Simulation summary

According to PET-OMat-S (machine-learned potential), Ga$_4$NiFeLa$_2$ (Amm2) has a B$_0$ of 74 GPa. According to r²SCAN, CdSrK$_2$Sb$_2$ (Pmc2$_1$) has a calculated direct gap E$_g$,dir of 0.713 eV.